Computed values

cubic yttrium(III) oxide, vacancy–germanium defect pair (V_O–Ge_Y), charge -2, spin 1/2, on the Y site with 6 O at a mean 2.28 Å, about C1 symmetry, nucleus: Y with 5 O at 2.23 to 2.29 Å, 3.24 Å from the atom with the most spin
functional: HSE06
remark: the isotropic part lacks core polarization
⁸⁹Y HFC principal value (smallest in magnitude): -7.81 MHz
⁸⁹Y HFC principal value (middle in magnitude): -7.83 MHz
⁸⁹Y principal hyperfine coupling constant (largest in magnitude): -12.5 MHz